GGA-PBEsol gives the (11-20) surface of SnCdTe2 (R-3m) (4.4 Å film) an ionization potential of 4.93 eV. HSE06@PBE gives a (11-20) slab of GaAlPSb (R3m, no. 160) (8.3 Å film) an ionization potential of 5.29 eV.